Simulation summary

When the Cu_i defect in corundum (Al2O3) (charge state +2, 1 unpaired electron, free-carrier scattering neglected, defect concentration 1 × 10²⁰ cm⁻³) is calculated with PBEsol (partly with r²SCAN force constants) + T-matrix and Boltzmann transport (remark: the same calculation in r2SCAN missed its lab check on dopants that give free carriers; the defect's scattering is probably a little low; leaves out scattering by the defect's spin or reorientation; sensitive to a small gap between the defect's levels), the avg. phonon-defect relaxation rate 1/τ_def (f = 2 THz) is 4.7 ns⁻¹, the avg. phonon-defect relaxation rate 1/τ_def (f = 3 THz) is 33 ns⁻¹, the avg. phonon-defect relaxation rate 1/τ_def (f = 4 THz) is 160 ns⁻¹, the avg. phonon-defect relaxation rate 1/τ_def (f = 6 THz) is 210 ns⁻¹, the avg. phonon-defect relaxation rate 1/τ_def (f = 8 THz) is 190 ns⁻¹ and the avg. phonon-defect relaxation rate 1/τ_def (f = 12 THz) is 200 ns⁻¹.
When Ta on C's site in 4H-SiC in P63mc (4H polytype, quasi-cubic (k) C site, charge +2, 1 unpaired electron, Ta relaxed off the site, no free-carrier scattering, 1e20 defects/cm³) is calculated with HSE06 (partly with r²SCAN force constants) + T-matrix and Boltzmann transport (remark: the same calculation in r2SCAN missed its lab check on dopants that give free carriers; the defect's scattering is probably a little low; leaves out scattering by the defect's spin or reorientation; from a small supercell, whose images affect the defect strongly), the avg. phonon-defect relaxation rate 1/τ_def (f = 2 THz) is 6.5 ns⁻¹, the avg. phonon-defect relaxation rate 1/τ_def (f = 3 THz) is 510 ns⁻¹, the avg. phonon-defect relaxation rate 1/τ_def (f = 4 THz) is 260 ns⁻¹, the avg. phonon-defect relaxation rate 1/τ_def (f = 6 THz) is 130 ns⁻¹, the avg. phonon-defect relaxation rate 1/τ_def (f = 8 THz) is 210 ns⁻¹ and the avg. phonon-defect relaxation rate 1/τ_def (f = 12 THz) is 240 ns⁻¹.